First-principles data

With LAK on r2SCAN geometries, we obtain for an O atom (bonded to 1 In and 2 Ga; 3.86 Å from the defect) at an O vacancy holding two H (charge +2; as one H on metal and a hydroxyl; the missing O was bonded to 2 In, 1 Ga and 1 Zn; nearest metals Ga at 1.9 Å, In at 2.2 Å, In at 2.6 Å, Zn at 2.6 Å and Zn at 3.5 Å) in low-density a-InGaZnO4 model with ρ = 4.75 g·cm⁻³ (remark: such values missed their lab check; a learned potential made the glass) a C_Q(¹⁷O) of 2.77 MHz.